Simulation summary

crystal, system, functional, remark, "log10(s_r) at 300 °C, with s_r the reactive sticking coefficient without blocking by the layer"
the reaction BH3* → BH2* + H* on Ru(0001) precovered with 1.3 hfac per nm², "1.59 nm² cell, hfac: hexafluoroacetylacetonate", harmonic transition-state theory on rev-vdW-DF2, this method missed its lab check on clean surfaces' barriers; any barrier to entering the layer is left out, 0.0
H₂_ads → 2 H_ads on Mo(110) (PF₃ precoverage = 3.6 nm⁻²), 1.12 nm² surface supercell, harmonic transition-state theory on r2SCAN+rVV10//rev-vdW-DF2, the same calculation in rev-vdW-DF2 missed its lab check on clean surfaces' barriers; any barrier to entering the layer is left out, 0.0
CH₃OH* → CH₂OH* + H* on Ir(111) already carrying 2.9 × 10¹⁴ PF₃/cm², 1.03 nm² surface supercell, harmonic transition-state theory on r2SCAN+rVV10//rev-vdW-DF2, the same calculation in rev-vdW-DF2 missed its lab check on clean surfaces' barriers; any barrier to entering the layer is left out, -1.6
reaction Rh(cod)(Cp)* → Rh(Cp)* + cod* on Rh(111) precovered with 7.6 O per nm², "1.57 nm² cell, cod: 1,5-cyclooctadiene", harmonic transition-state theory on r2SCAN+rVV10//rev-vdW-DF2, "the same calculation in rev-vdW-DF2 missed its lab check on clean surfaces' barriers; the layer has a lower arrangement that the search missed; the saddle has no imaginary mode on a rigid slab; the energy of spin polarization is rev-vdW-DF2's; the search may have missed a lower arrangement of the layer; DFT didn't follow the whole path; the slab's lower magnetic state isn't used; may be too fast, as any rise to the separated fragments isn't counted", -9.1
the reaction SiHCl3* → SiCl3* + H* on Si-terminated TaSi2(10-12) precovered with 3.9 N(CH3)2 per nm², 1.53 nm² cell, harmonic transition-state theory on RPBE//rev-vdW-DF2, "the barrier may be too low, as DFT didn't follow the whole path; may be too fast, as any rise to the separated fragments isn't counted", -21.2